First-principles data

[DFT-r2SCAN] Hf2Ni2AlBi (I-42d): absolute value of the nuclear quadrupole coupling constant of nickel = 19.5 MHz, highest ν_NQR(Ni) = 11.1 MHz, aluminum electric field gradient (V_zz) = -0.51 ×10²¹ V/m², η_Q(Al) = 0.00, absolute value of the nuclear quadrupole coupling constant of aluminum = 1.82 MHz, highest ν_NQR(Al) = 0.546 MHz
[DFT-r2SCAN] tetragonal MgSc2Y3 (P4/mmm, #123): absolute value of the nuclear quadrupole coupling constant of magnesium = 2.38 MHz, highest ν_NQR(Mg) = 0.713 MHz
[DFT-r2SCAN] triclinic AlGe (P-1, #2): absolute value of the nuclear quadrupole coupling constant of germanium = 51.6 MHz, highest ν_NQR(Ge) = 8.42 MHz
[r2SCAN+rVV10] monoclinic PaOCl (C2/m, #12): absolute value of the nuclear quadrupole coupling constant of chlorine = 0.809 MHz, highest ν_NQR(Cl) = 0.420 MHz